Simulation summary

| Compound | Case | Method | Remark | Thermodynamic threshold (T = 0 K) [eV] |
|---|---|---|---|---|
| gas-phase dissociative ionization e⁻ + BCl2(NHMe) → BCl(NHMe)⁺ + Cl + 2 e⁻ | - | CCSD(T)//ωB97X-D3(BJ) | not checked against measurements | 11.79 |
| gas-phase dissociative ionization e⁻ + Nb(O)Me → NbMe + O⁺ + 2 e⁻ | - | B2GP-PLYP-D3(BJ)//ωB97X-D3(BJ) | not checked against measurements | 21.45 |
| gas-phase dissociative electron attachment e⁻ + Ta(NtBu)H2 → TaH2⁻ + NtBu | - | B2GP-PLYP-D3(BJ)//ωB97X-D3(BJ) | not checked against measurements; a ground state's spin is unsure; spin-contaminated | 5.94 |
| gas-phase electron–C2F5Br collision process yielding the CF3CFBr⁺ fragment ion, a neutral F atom and 2 free electrons | parent molecule: bromopentafluoroethane | B2GP-PLYP-D3(BJ)//ωB97X-D3(BJ) | this method's mean absolute error is over its lab check's limit | 13.64 |
| the gas-phase dissociative electron attachment e⁻ + ZrOBr2 → ZrBr2 + O⁻ | - | CCSD(T)//ωB97X-D3(BJ) | not checked against measurements | 6.33 |
| gas-phase DEA reaction VO2Br + e⁻ → VOBr⁻ + O | - | B2GP-PLYP-D3(BJ)//ωB97X-D3(BJ) | not checked against measurements | 4.46 |
| electron-impact cracking of Ir(O2CH)2 gas to Ir(O2CH)⁺ + O2CH + 2e⁻ | - | r2SCAN-D4//ωB97X-D3(BJ) | not checked against measurements | 13.02 |
| the gas-phase dissociative ionization e⁻ + AsH(NHMe)2 → As(NHMe)2 + H⁺ + 2 e⁻ | - | ωB97M-V//ωB97X-D3(BJ) | not checked against measurements | 16.38 |